DFT results

Formula; Symmetry; System; Method; Remark; Result; experiment
Si(100)-(2×1):H with H–Si–Si–H dimers; -; "O atom (in C13H17HfO; bonded to C and Hf) of the adsorbed product of the step Si-H* + Hf(MeCp)2Me(OMe) → Si-Hf(MeCp)2(OMe)* + CH4, coverage = 0.85/nm2"; r2SCAN on r2SCAN+rVV10 geometries; the product may have lower forms; "Bader charge of O (ground state) -1.20 e; Bader charge of O (with the core hole, counting its charge) -0.71 e; adsorbate's gain of Bader electrons with the core hole (which overstates the charge transfer) 0.21"; -
Cl⁻ + SeCl2⁺ ion-pair channel of gas-phase SeCl3 under electron impact; -; -; PBE0-D3(BJ)//ωB97X-D3(BJ); not checked against measurements; thermochemical threshold energy at 0 K 6.90 eV; -
Al-doped Si3Ge (P-4m2, 1.04% of Si sites substituted, 3.8×10²⁰ cm⁻³); -; ordered alloy, periodic array of neutral dopants, site beside 2 Si and 2 Ge, at the undoped r2SCAN lattice, site symmetry mm2, no spin-orbit coupling; LAK on r2SCAN geometries; "the same calculation in HSE06 missed its lab check; another form is close in energy, and other methods may prefer it"; "optical effective mass of the holes 0.355 m_e; unscreened plasma energy 1.21 eV"; -
InGaZnO4 in a low-density amorphous state at 5.24 g/cm³; -; "O atom (neighbours In at 2.07 Å (which has 4 O), Ga at 2.07 Å (5 O), Zn at 2.09 Å (4 O), Zn at 2.13 Å (3 O); 2.93 Å from the defect) at an O vacancy (charge +1; the missing O was bonded to 1 In and 2 Zn; nearest metals Zn at 1.7 Å, In at 2.2 Å, Zn at 2.3 Å, Zn at 3.7 Å and In at 4.0 Å)"; LAK on r2SCAN geometries; "a learned potential made the glass; this form is never the stable one in HSE06"; "net s spin on the atom (in its PAW sphere) 0.004 electrons; net p spin on the atom (in its PAW sphere) 0.046 electrons"; -
(111)-cut slab of cubic HfO2 (P-43m) with 4 cationic layers and vacuum on both sides; -; both faces clean, not allowed to lower its symmetry; PBEsol on r2SCAN+rVV10 geometries; not checked against measurements; energy of the crystal that it was cut from relative to the bulk monoclinic (P21/c) phase 155.8 meV per cation; -
OH-terminated amorphous SiO2 (4.1 OH nm⁻²); -; dicarbonyl(cyclopentadienyl)cobalt adsorbed, in-plane cell area 1.45 nm²; r2SCAN+rVV10; "one patch of a glass that a learned potential made; the slab has a lower form"; "change in the cell's dipole moment on adsorption (positive if its positive end points outward) 0.04 e Å; zero-point correction to the adsorption energy 0.04 eV; harmonic entropy of adsorption (250 °C, 1 bar) -181 J/(mol K)"; -
zinc-blende Ge0.5Si0.5; -; W dopant on a Si site (W(Si)), using elemental reference phases for the atomic chemical potentials; HSE06; "a hybrid suits this metal reservoir poorly; not checked against measurements"; "formation energy with Fermi level in mid gap 3.87 eV; most stable charge with Fermi level in mid gap 0.00 e; formation energy with Fermi level at valence band top (charge 0) 3.87 eV; formation energy with Fermi level at valence band top (charge -1) 4.93 eV"; -
anatase TiO2; I41/amd; interstitial Cr; HSE06; "a lower state may be missing; less sure for a partly filled d or f shell; the host's gap is unsure; this method missed its lab check"; "transition level above valence band (+5/+4) 0.96 eV; transition level below conduction band (+5/+4) 2.72 eV; transition level above valence band (+4/+3) 2.37 eV; transition level below conduction band (+4/+3) 1.31 eV; transition level above valence band (+3/+2) 3.30 eV; transition level below conduction band (+3/+2) 0.38 eV"; -
gas-phase ion-pair formation e⁻ + c-C4F6 → C4F5⁺ (SMILES F[C]1C(F)=C(F)C1(F)F) + F⁻ + e⁻; -; parent molecule: hexafluorocyclobutene; B2GP-PLYP-D3(BJ)//ωB97X-D3(BJ); not checked against measurements; thermochemical threshold energy at 0 K 9.59 eV; -
bare α-Al2O3(0001); -; "C atom (in CH3; bonded to 3 H, and to Al of the surface; one of 2 alike) of reacted GaMe3 (split into CH3Ga (on O) and 2 × CH3 (on Al)), coverage 0.73 per nm²"; PBEsol ΔSCF on r2SCAN+rVV10 geometries; "not checked against measurements; other products may be lower"; core-level C 1s binding-energy shift (relative to C bonded to 3 H and Ga in gaseous GaMe3) -1.71 eV; -
orthorhombic Pca2_1 HfO2 doped with Sn on 3.12% of the cation sites, with uncompensated vacancies on 1.56% of the O sites; -; cell relaxed to zero stress, single Hf31SnO63 SQS, all units switched together via the tetragonal structure; r2SCAN+rVV10; -; "mean travel of the anions relative to the cations 0.526 Å; effective charge of an anion over its travel -2.00 e"; -
amorphous In-Ga-Zn oxide (In:Ga:Zn = 2:1:3); -; O atom (bonded to 3 In and 1 Zn at 2.07 to 2.24 Å), defect-free, quenched sample 1; LAK on r2SCAN geometries; "such values missed their lab check; a learned potential made the glass"; quadrupole coupling C_Q of ¹⁷O 2.87 MHz; -
pristine Ru(0001); -; "reaction MoO2Cl2 → MoOCl2* + O* at a full inhibitor layer of 3-hexyne (bound by hexyne → C6H9* + ½ H2; 3.2 per nm²), less one molecule per cell,, in-plane cell area 1.57 nm²"; rev-vdW-DF2//r2SCAN+rVV10; not checked against measurements; reaction energy (from the separated reactants to the adsorbed products) -1.01 eV; -
N vacancy close to the Al0.25Ga0.75N(0001)/Al2O3 interface; -; Al0.25Ga0.75N side of interface 1, 1.5 Å in, Ga face (0001) against Al2O3, bonded to 1 Al + 3 Ga; r2SCAN; "one site in one model; the defect moves or rebonds away from this site; not converged with the cell's size; the same calculation in HSE06 missed its lab check"; "effective correlation energy U (charge +2) 0.03 eV; effective correlation energy U (charge +1) 2.52 eV"; -
Hf1 O4 Si1; #141; B dopant on an O site (B(O)), using elemental reference phases for the atomic chemical potentials; r2SCAN with HSE06 band edges; not checked against measurements; "formation energy with Fermi level in mid gap 8.75 eV; most stable charge with Fermi level in mid gap 2 e"; -
gas-phase reaction MoOCl4 + SiH(OSiH3)3 → MoH(OSi(OSiH3)3)Cl4; -; "second reactant: a molecular model of a hydride; surface modeled: silica"; ωB97M-V//ωB97X-D3(BJ); not checked against measurements; activation enthalpy at 298 K (from separated reactants, singlet path) 83.0 kJ/mol; -
amorphous multicomponent oxide with In, Ga and Zn cations in a mole ratio of 5:1:6; -; "Zn atom (bonded to 4 O; 3.95 Å from the defect) at interstitial H (charge +1; as a hydroxyl; nearest metals Zn at 2.5 Å, In at 2.6 Å, In at 2.7 Å, In at 3.1 Å and Ga at 3.2 Å)"; r2SCAN; "not checked against measurements; a learned potential made the glass; without the cell's charged background, about 0.2 eV higher per unit of positive charge; with the core hole its sign may differ"; "initial-state Zn 1s binding-energy shift (relative to its element's mean in the defect-free film) 0.30 eV; initial-state Zn 1s binding-energy shift (relative to the same atom without the defect) 0.22 eV"; -
cubic diamond (C); -; Fe interstitial (Fe(i)), defect charge -1, spin magnetic moment 1 μB; PBEsol; "rough, as its spin state depends on the k-points; sensitive to a small gap between the defect's levels"; "stretching force constant between Fe and C (the nearest C) 33.9 eV/Å²; stretching force constant between Fe and C (the 2nd to 4th nearest C) 19.3 eV/Å²; stretching force constant between Fe and C (the 5th nearest C) 20.5 eV/Å²; stretching force constant between Fe and C (the 6th to 7th nearest C) 22.1 eV/Å²; stretching force constant between Fe and C (the 8th to 9th nearest C) 7.5 eV/Å²"; -
gaseous IrI2⁺; -; triplet, cation of: iridium diiodide; B2GP-PLYP-D3(BJ)//ωB97X-D3(BJ); a ground state's spin is unsure; electronic energy of the quintet relative to the triplet 0.07 eV; -
(W, N) co-doped rutile TiO2 with 1 W replacing Ti and 2 N replacing O in 8 formula units; -; lowest in energy of the arrangements tried, relaxed to σij = 0, Cm space group, indexed on the ideal rutile cell with a ≤ b; LDA; "not checked against measurements; the cell is polar, so this may be a frozen ferroelectric's response; undoped rutile TiO2 comes out much too soft; includes local shifts around the defects"; ionic polarization from formal charges 17.5 μC/cm²; -
amorphous multicomponent oxide with In, Ga and Zn cations in a mole ratio of 3:1:2; -; "O atom (bonded to 3 In; 3.19 Å from the defect) at interstitial H (charge -1; as H on metal; nearest metals Ga at 1.7 Å, In at 1.9 Å, Zn at 2.2 Å, Ga at 3.0 Å and In at 3.4 Å)"; r2SCAN; "such values missed their lab check; a learned potential made the glass; the structure isn't a minimum in HSE06; usually not the lowest form at this charge"; "quadrupole coupling C_Q of ¹⁷O 5.66 MHz; field-gradient asymmetry η 0.26"; -
tetragonal P42/nmc HfO2 with La and W substituting 6.25% and 3.12% of the cations, respectively; -; σ = 0, single SQS configuration, Hf29La2WO64; HSE06 on r2SCAN+rVV10 geometries; "the same calculation in r2SCAN+rVV10 missed its lab check; the tetragonal cell is distorted, and is tetragonal only on average"; energy relative to the polar Pca21 phase 32.5 meV per formula unit; -
β-Si3N4(0001) with 6.0 NH2 and 6.0 NH per nm²; -; etch step (*N)2(*NH)Si(OH) + HCOOH(g) → (*N)(*NH)Si(OCHO)(OH) + *NH (HCOOH breaking the Si-N back bond (to *N)), 1.50 nm² cell; r2SCAN+rVV10; charges from the smooth valence density; total Bader charge of the atoms that came from the gas (with the products adsorbed) -0.42 e; -
L12 HfRh3; -; -; PBEsol; -; lattice constant a 3.8951 Å; a = 3.916 Å (Cu3Au type)